First-principles data

## bare W(110), reaction C8H17S* → C8H16 + SH* at a full inhibitor layer of 1-octanethiol (bound by OctSH → C8H17S* + ½ H2; 6.1 per nm²), 1.48 nm² cell
r2SCAN+rVV10 results
remark: the saddle may be that of another motion
lower bound on the magnitude of the imaginary vibrational frequency at the transition state: 880 1/cm